Ca4LiNaSb2O2 [I4/mmm, #139] by r2SCAN+rVV10 → density 3.83 g/cm³, energy above competing phases 40 meV/atom, cohesive energy 4.19 eV/atom
CsYNi4Hf4Te10 [Cm] by r2SCAN meta-GGA → formation energy -0.95 eV per atom
V2ThBaO6 [P2_1/m, #11] by r2SCAN+U → largest atomic moment 1.50 μB, magnetisation 0.00 T, lead of parallel spins over the best other order -13 meV per magnetic atom
Sb2S3 [R-3m] by r2SCAN, of the electrons alone, at long wavelengths → birefringence 1.257, refractive index 3.978; vs observed: Sb2S3 (amorphous): refractive index 3.148 (at 633 nm, ellipsometry); Sb2S3 (stibnite, Pnma): size of the birefringence 0.37 (single crystal, at 431 nm, difference of two measured principal indices)
Ti2SiC (10-10) surface [P6_3/mmc, #194] by r2SCAN meta-GGA → work function 4.10 eV
Nb2O3F3 [Cm, #8] by r2SCAN+rVV10 → bulk modulus 23 GPa
rock-salt PtC by r2SCAN meta-GGA → magnetic moment 0.00 μB per atom
VNbLi2S4 [Pmma, #51] by HSE06 hybrid DFT → computed band gap 1.21 eV
rhombohedral KNbO3 [R3m] by r2SCAN+rVV10 → change of the mean refractive index with pressure 11.18 10⁻³ per GPa, largest acousto-optic figure of merit for longitudinal sound 33.98 10⁻¹⁵ s³/kg, largest Brillouin figure n⁷p²/ρv 1879 10⁻⁹ m² s/kg
Ru3Ti3AsP2 [P-6, #174] by anisotropic Eliashberg theory in r2SCAN → superconducting temperature by anisotropic Eliashberg theory in r2SCAN, with any correction for spin-orbit coupling 12.5 K
In3BiPbTl2S8 [C2/m, #12] by HSE06 hybrid DFT → computed least direct gap 0.49 eV
Hf2Pb3O9F2 [C2/c, #15] by HSE06 hybrid DFT → computed band gap 1.43 eV